trigonal Pt₂Sn₂TiSe₁₀ in P3m1, -1.2% uniaxial strain along [1-100] by r2SCAN+rVV10 -> unit cell dimension a 3.712 Å, unit-cell parameter c 29.25 Å, calculated density 6.920 g/cm3, mean nearest-neighbour distance 2.591 Å, smallest first-neighbour distance of tin 2.678 Å, longest Sn bond length in the first coordination shell 2.695 Å